W2MoCrN4 (P-3m1), -2% uniaxial strain along [0001] / vdW-DF-cx (remark: doubtful: the average over energy may be far from the value at the Fermi level itself, and can even change the other way) / DOS near EF (about ±0.2 eV): 0.453 states/eV per atom
Li2PbPBi (P4mm) / LDA (VWN) / DOS near EF (about ±0.2 eV): 0.406 states/eV per atom
PdZn (Pm-3m), using the AuZn cell parameters / LDA / DOS near EF (about ±0.2 eV): 0.447 states/eV per atom / average Fermi velocity: 6.423 10⁵ m/s / stiffness matrix element C11: 88.73 GPa / stiffness matrix element C12: 103.3 GPa / stiffness matrix element C44: 56.40 GPa
HfWO4 (P4/mmm) / r²SCAN / DOS near EF (about ±0.2 eV): 0.646 states/eV per atom